Computed values

r2SCAN+rVV10 gives a surface Ge atom (bonded to 3 Ge, and to C of the adsorbate; 0.5 Å below the adsorbate-free surface's top heavy atom) beside intact adsorbed MgCp2 on bare Ge(100) p(2×2) surface with tilted dimers (surface coverage 0.78 nm⁻²) (remark: partly dissociated, with a bond stretched by over 18%) a minimum bond distance r_min(Ge–Ge) of 2.48 Å, a largest bonded Ge–Ge distance of 2.49 Å and a d(Ge–C_ads) of 2.13 Å.